Computed values

Calculations on a Zn atom (bonded to 5 O at 1.97 to 2.15 Å) in amorphous In-Ga-Zn oxide (In:Ga:Zn = 3:1:1) (defect-free, quenched sample 2) with r2SCAN with semicore states (remark: such values missed their lab check; a learned potential made the glass; the sign means little, as η is near 1) yield a C_Q (e²qQ/h) of ⁶⁷Zn of 23.5 MHz.
With r2SCAN + T-matrix and Boltzmann transport, we obtain for the Te_C defect in 3C-SiC (charge state +2, free-carrier scattering neglected) (remark: this method missed its lab check on dopants that give free carriers; the defect's scattering is probably a little low; may not be converged in the phonon mesh) a lattice thermal conductivity (LTC) with 1 × 10^17 defects/cm^3 at T = 300 K of 499 W m-1 K-1, a κL at 300 K with 1 × 10¹⁸ defects/cm³ of 467 W m-1 K-1, a kL (300 K, defect conc. 1e19 cm⁻³) of 363 W m-1 K-1 and a 300 K lattice thermal conductivity at a defect density of 1E20 cm-3 of 177 W m-1 K-1.
Calculations on a lone Au adatom at a square-microfaceted A step on Co(0001) with RPBE (remark: the same calculation in r2SCAN+rVV10 missed its lab check on metal adatoms) yield an Ead at the lower side of the step edge (isolated-atom reference, negative = stable) of -3.046 eV.
With rev-vdW-DF2, we obtain for MoCp2 adsorbed on Mo/N-terminated β-Mo2N(001) a net atoms-in-molecules (AIM) charge of the adsorbate of -0.61 e, a Δφ on adsorption at 1.62 nm² per adsorbate of -0.53 eV and a highest harmonic wavenumber of the adsorbate of 3156 1/cm.
With rev-vdW-DF2, we obtain for the reaction dmap* + CH3OH* → Hdmap* + CH3O* on Ni(111) (Hdmap: 1-dimethylamino-2-propanol, dmap: 1-dimethylamino-2-propoxide) (remark: this method missed its lab check) an activation barrier with respect to the separately adsorbed reactants of 0.47 eV.
With r²SCAN, we obtain for the fcc Ag(111) / fcc Rh(111) junction (listed from the bottom up, matched at 13:16 surface cells, strained by up to 1.4%, each crystal's close-packed rows turned from the last one's by 14°) (remark: this method missed its lab check; an idealized interface; it has moments that may be an artifact) a work of adhesion between lower Ag and upper Rh of 2.34 J/m².
Calculations on gaseous Ta(OEt)⁻ (quartet, anion of: ethoxotantalum) with ωB97X-D3(BJ) yield a Ta Hirshfeld charge of -0.62 e, an ethoxide ligand charge (Hirshfeld) of -0.37 e, a Hirshfeld Nα − Nβ for the Ta atom of 2.93 and a Hirshfeld (stockholder) spin population on the OCH₂CH₃ ligand of 0.07.
Calculations on solid Cr(C5H4Me)2 (P21/c phase, molecular solid, 4 formula units in each primitive cell) with rev-vdW-DF2 (remark: this method missed its lab check on differences between like compounds; this functional's sublimation energies depend on the pseudopotentials) yield a sublimation energy excluding zero-point and thermal contributions of 93.7 kJ/mol, a subl. enthalpy (298 K, ΔE_static − 2RT approximation) of 88.8 kJ/mol, an intermolecular cohesive energy (molecules fixed in their crystal conformation) of 95.2 kJ/mol and a conformational energy change from the in-crystal to the relaxed gas-phase geometry of -1.5 kJ/mol.
Calculations on the metathesis reaction InCl3(g) + SiH3N(CH3)2(g) → In(N(CH3)2)Cl2(g) + SiH3Cl(g) with r2SCAN-D4//ωB97X-D3(BJ) (remark: not checked against measurements) yield a ΔH of reaction at 298 K of 44.9 kJ/mol.
With HSE06, we obtain for N on Ge's site next to Si on Ge's site in diamond-cubic Ge (Fd-3m) (net spin 1 μB at charge 0 and 0 μB at charge -1) (remark: the carrier changes its orbital on the way; such barriers missed their lab check, and real ones can be far lower) an electron capture barrier from Marcus theory (initial charge state 0) of 0.03 eV and a nonradiative hole capture barrier in the Marcus approximation, charge state -1 before capture of 0.00 eV.
Calculations on a surface Al atom (bonded to 3 N, and to F of the adsorbate; 0.1 Å below the adsorbate-free surface's top heavy atom) beside intact adsorbed SF6 on clean AlN(10-10) slab (adsorbed at a surface density of 1.08 × 10¹⁴ per cm²) with r2SCAN on r2SCAN+rVV10 geometries (remark: at best metastable, as a reacted form is lower) yield an initial-state Bader charge of Al (no core hole) of 2.39 e and a Bader charge on core-ionised Al, counting the hole's positive charge of 2.66 e.
Calculations on the Mo-terminated A15 Mo3Si(001) / 4 atomic planes of hcp Ru(0001) / Mo-terminated A15 Mo3Si(001) junction (bottom-to-top order, 4:15:4 commensurate interface supercell (surface cells per layer), max. strain 1.4%, layer-to-layer twist of close-packed rows 14°, then 14°) with r²SCAN (remark: an idealized interface) yield an interlayer spacing (between the lower Mo3Si and the Ru) of 1.72 Å, a d_min(Si–Ru) between the lower Mo3Si and the Ru layer of 2.44 angstrom and a d_min(Mo–Ru) between the lower Mo3Si and the Ru layer of 2.25 angstrom.